Simulation summary

Within DFT-PBEsol, Mg5 cluster adsorbed on clean ZrN(100) (lowest form found, unreacted with the surface) (remark: the same calculation in r2SCAN+rVV10 missed its lab check; a larger cell may hold a lower, longer shape; the program warned about an electronic state) is found to have a dissociation energy for loss of one atom as an isolated adatom of 0.59 eV.
a 5-atom Al cluster on the bare, p(2×2)-reconstructed Si(100) surface with buckled dimers (lowest form found, unreacted with the surface) was studied in DFT-PBEsol (remark: the same calculation in r2SCAN+rVV10 missed its lab check; the flat form isn't level), where its dissociation energy for loss of one atom as an isolated adatom equals 0.50 eV.